Within r2SCAN, Mg₂Ag₄ZnGa₂ (C2/m) (remark: metallic, and in good metals electrons carry most of the heat) is found to have a B/G of 3.19, a compressional wave velocity of 3.87 km/s, a vt of 1.82 km/s, a Debye sound velocity vD of 2.05 km/s, a Debye characteristic temperature of 236 K and a theoretical minimum κL of 0.63 W m-1 K-1.
Hf₅AgSn₃ (P6₃/mcm) was studied in r2SCAN, where its single-crystal elastic constant C11 equals 217 GPa, its single-crystal elastic constant C12 equals 98.6 GPa, its single-crystal elastic constant C13 equals 61.1 GPa, its single-crystal elastic constant C33 equals 241 GPa and its single-crystal elastic constant C44 equals 50.2 GPa.
DyWO₄Cl (C2/m) was studied in r2SCAN, where its mean atomic volume equals 17.3 Å^3/atom.
Cu₂MgSe₂ (R3̄m) was studied in r2SCAN, where its mean Bader effective charge QB of Cu equals 0.31 e, its mean Bader effective charge QB of Mg equals 1.67 e and its mean Bader effective charge QB of Se equals -1.15 e.